{"compound": "IrPtSi(001) surface", "space_group": "Pnma", "method": "r2SCAN meta-GGA", "work function φ [eV]": 5.37}
{"compound": "CsRuGe", "space_group": "P4/nmm", "system": "(001) surface", "method": "DFT (PBE)", "work function φ [eV]": 1.63}
{"compound": "Pt₅ZnP(112) surface", "space_group": "P4/mmm", "method": "r2SCAN meta-GGA", "work function φ [eV]": 5.28}
{"compound": "NaTh₄Ni₄(001) surface", "space_group": "Pmmn", "system": "without spin polarization", "method": "r²SCAN+rVV10", "work function φ [eV]": 2.88}
{"compound": "Y₂Sc₂Ru₃H₂(001) surface", "space_group": "I4/mmm", "method": "r2SCAN meta-GGA", "work function φ [eV]": 3.47}
{"compound": "SrHf₂Pd₂(001) surface", "space_group": "I4/mmm", "method": "r2SCAN meta-GGA", "work function φ [eV]": 2.15}
{"compound": "IrBe", "space_group": "Cmcm", "system": "(041) surface", "method": "DFT (PBE)", "work function φ [eV]": 4.87}
{"compound": "B2 YAu(211) surface", "space_group": "Pm3̄m", "method": "DFT (PBE)", "work function φ [eV]": 3.21}
{"compound": "NaAuSn(101) surface", "space_group": "Pnma", "method": "r2SCAN meta-GGA", "work function φ [eV]": 3.20}
{"compound": "PdPtGe(111) surface", "space_group": "Pnma", "method": "r2SCAN meta-GGA", "work function φ [eV]": 4.79}
{"compound": "Nb4N5", "space_group": "I4/m", "system": "(100) surface", "method": "r2SCAN meta-GGA", "work function φ [eV]": 3.74}
{"compound": "BaPtZn(101) surface", "space_group": "Pnma", "method": "r²SCAN+rVV10", "work function φ [eV]": 2.14}